Simulation summary

Q: What does PBEsol give for strontium copper oxide (SrCu₂O₃) in Cmmm, #65?
A: The ΔHf is -1.37 eV atom⁻¹.

Task: estimate the MACE-MPA-0+D3(BJ) (machine-learned potential) result for Ga6PAs5 in P3m1.
Answer: ΔHf -0.33 eV atom⁻¹

Task: estimate the r2SCAN+rVV10 result for skippenite (Bi₂Se₂Te) (remark: doubtful: it includes the strain energy of another functional's geometry).
Answer: ΔHf -0.35 eV atom⁻¹
As measured, it has a formation enthalpy of -128 kJ/mol, or -0.265 eV/atom.

Q: What does SevenNet-0 (machine-learned potential) give for wurtzite InN in P63mc?
A: The ΔHf is 0.04 eV atom⁻¹.
Experiment gives InN (P63mc) a formation enthalpy of -4.2 kcal/mol (298 K).

Q: What does PET-OMAD-S (machine-learned potential) give for hafnium titanium nitride (Hf₂TiN₃) in I4/mmm, #139?
A: The ΔHf is -1.93 eV atom⁻¹.

Task: estimate the r2SCAN+D3(BJ) result for BiSbSeTe₂ in R3m, #160 (remark: doubtful: it includes the strain energy of another functional's geometry).
Answer: ΔHf -0.24 eV atom⁻¹

Task: estimate the PBE result for FeB-type titanium monosilicide.
Answer: ΔHf -0.77 eV atom⁻¹
In experiments on it, the formation enthalpy is -159 kJ/mol.

Q: What does PBE+D3(BJ) give for ordered In₀.₇₅Ga₀.₂₅Se in Pm, #6?
A: The ΔHf is -0.49 eV atom⁻¹.

Task: estimate the LDA result for tantalum monophosphide (TaP) in P6̄m2, #187 (remark: doubtful: it includes the strain energy of another functional's geometry).
Answer: ΔHf -1.02 eV atom⁻¹

Task: estimate the PBE+D3(BJ) result for chalcopyrite copper aluminium disulphide.
Answer: ΔHf -0.88 eV atom⁻¹

Q: What does r2SCAN give for wurtzite zinc telluride (remark: doubtful: it includes the strain energy of another functional's geometry)?
A: The ΔHf is -0.56 eV atom⁻¹.
When ZnTe (F-43m) is measured, the formation enthalpy is -28.1 kcal/mol (298 K).

Task: estimate the SevenNet-0 (machine-learned potential) result for hafnium tungsten telluride (HfWTe₈) in P422, #89.
Answer: ΔHf -0.33 eV atom⁻¹

Task: estimate the PBE result for In₃BN₄ in P4̄3m, #215 (remark: doubtful: it includes the strain energy of another functional's geometry).
Answer: ΔHf 0.11 eV atom⁻¹

Task: estimate the PET-OMAD-S (machine-learned potential) result for PTaC₂ in R3m, #160.
Answer: ΔHf 0.26 eV atom⁻¹

Task: estimate the SevenNet-0 (machine-learned potential) result for Ti₄N₄SO in Cm, #8.
Answer: ΔHf -1.57 eV atom⁻¹

Q: What does r2SCAN give for a sheet of MoS2?
A: The ΔHf is -0.98 eV atom⁻¹.

Task: estimate the PET-OMat-S (machine-learned potential) result for TiAu₄ intermetallic in I4/m, #87.
Answer: ΔHf -0.31 eV atom⁻¹

Q: What does PBE give for rock-salt HfN in Fm-3m (remark: doubtful: it includes the strain energy of another functional's geometry)?
A: The ΔHf is -1.82 eV atom⁻¹.
As measured, it has a formation enthalpy of -88.2 kcal/mol (B1, 298 K).

Task: estimate the revTPSS result for YSc5N6 in P-3m1.
Answer: ΔHf -1.95 eV atom⁻¹

Task: estimate the PET-OMAD-S+D3(BJ) (machine-learned potential) result for Bi4Sb2Te9 in C2/m.
Answer: ΔHf -0.19 eV atom⁻¹

Q: What does PBE+D3(BJ) give for an isolated sheet of TiSn₂S₃Se₃ in R3, #146 (1 ML)?
A: The ΔHf is -0.56 eV atom⁻¹.

Task: estimate the LDA result for lithium calcium phosphide (LiCaP) in P6̄2m, #189 (remark: doubtful: it includes the strain energy of another functional's geometry).
Answer: ΔHf -1.13 eV atom⁻¹

Task: estimate the PBE+D3(BJ) result for In5As2Sb3 in R3m.
Answer: ΔHf -0.09 eV atom⁻¹

Task: estimate the r2SCAN result for In2GaAl3As6 in Cm.
Answer: ΔHf -0.50 eV atom⁻¹